Calculated properties

compound & space group & theory & remark & formation energy [eV/atom] \\
\hline
trigonal NaLiMgSe2 & P3m1, no. 156 & MS1 & - & -1.33 \\
tetragonal Sr2Ca2P2S & I4/mmm, no. 139 & r2SCAN & - & -1.42 \\
tetragonal Mg4PdCu & I422, no. 97 & LDA & - & -0.33 \\
tetragonal Ba2Lu2O5 & P4/mmm, no. 123 & r²SCAN+D4 & - & -3.39 \\
YScCu2Ga2 & P-3m1 & SevenNet-0 (machine-learned potential) & - & -0.54 \\
Mn4Ru2Al3Ga3 & I4/mmm & optB88-vdW & doubtful: it includes the strain energy of another functional's geometry & -0.21 \\
monoclinic Zr3S3Se2Te & Cm, no. 8 & LDA & doubtful: it includes the strain energy of another functional's geometry & -1.49 \\
TiMnRhSn & F-43m & PET-OMat-S (machine-learned potential) & - & -0.45 \\
Ta2MoW3 & Cmmm & PBEsol & - & -0.07 \\
orthorhombic AlGa3Sb2Bi2 & Fmm2, no. 42 & r2SCAN & - & -0.12 \\
cubic Pt4Mg3In5 & P-43m, no. 215 & PBEsol & - & -0.54 \\
orthorhombic Cs2PbBrCl2I & Imm2, no. 44 & r2SCAN & - & -1.77 \\
tetragonal Zr4SeS3 & I4mm, no. 107 & HSE06 & - & -1.55 \\
trigonal Y3AgZn2 & P-3m1, no. 164 & PET-OMAD-S (machine-learned potential) & - & -0.35 \\
CdAl4P4Se & R3m & PET-OMAD-S (machine-learned potential) & - & -0.54 \\
monoclinic CdHgZn2Te2Se2 & Cm, no. 8 & PBEsol & - & -0.40 \\
monoclinic NiP2O6 & C2/m, no. 12 & HSE06 & - & -1.99 \\
monoclinic Sr2CuI6 & C2/m, no. 12 & PET-OMat-S (machine-learned potential) & doubtful: it includes the strain energy of another functional's geometry & -1.23 \\
trigonal SrCaPt2Ga2 & P-3m1, no. 164 & PBEsol & - & -0.81 \\
tetragonal NaCuS & P4/nmm, no. 129 & mBEEF & - & -0.72 \\
tetragonal TaRh2Ni & P4/mmm, no. 123 & r²SCAN-L & - & -0.50 \\
monoclinic CaN2Cl2 & C2/m, no. 12 & r²SCAN+D3(BJ) & - & -1.68 \\
ThCr2Si2-type SrRh2As2 & - & HSE06 & doubtful: it includes the strain energy of another functional's geometry & -0.97 \\
orthorhombic ScAlTa2O8 & Imm2, no. 44 & LDA & doubtful: it includes the strain energy of another functional's geometry & -3.38 \\
tetragonal LiZrBi & P4/nmm, no. 129 & PBEsol & - & -0.34 \\
rhombohedral KGeP & R3m, no. 160 & PBEsol & - & -0.31 \\
TiV2C & Cmcm & LDA & doubtful: it includes the strain energy of another functional's geometry & -0.45 \\
Ti2GeN & P63/mmc & PET-OMat-S (machine-learned potential) & - & -1.23 \\
tetragonal Hf2CO & I4_1/amd, no. 141 & SevenNet-l3i5 (machine-learned potential) & - & -1.71 \\
orthorhombic MoRu & Pmmn, no. 59 & TM & - & 0.13 \\
trigonal Mg2BeCd3Te6 & P3m1, no. 156 & r²SCAN+SOC & - & -0.65 \\
tetragonal MgHgGe2As4 & I-4, no. 82 & AM05 & - & -0.10 \\